Formula	Symmetry	Case	Method	Result
Sn2In2Cu5	P-3m1	under 0.5 GPa pressure	SG4	atomic volume 18 Å^3/atom
Zr2Cu4Te5S	Cm	-	PBEsol	ΔHf -0.6 eV per atom
Nb3Ga4	Immm	-	r2SCAN	ΔHf -0.3 eV per atom
CuPtF4	Immm	-	LDA+SOC	near-Fermi-level density of states (DOS, window half-width ≈ 0.2 eV) 0.636 states/eV per atom; maximum atom-resolved spin moment 0.289 μB; magnitude of the largest atomic orbital magnetic moment 0.042 μB
ZnHf2O	Cmcm	-	r2SCAN	near-Fermi-level density of states (DOS, window half-width ≈ 0.2 eV) 0.461 states/eV per atom
WVGe4	C2/m	(100) in-plane biaxial strain of -2.4%	LDA	near-Fermi-level density of states (DOS, window half-width ≈ 0.2 eV) 0.371 states/eV per atom
W5Ti3	Im-3m	-	HSE03+SOC	calculated VBM–CBM gap 0.0 eV
PtCrRuV	Pmmm	-	PBEsol+SOC	near-Fermi-level density of states (DOS, window half-width ≈ 0.2 eV) 1.012 states/eV per atom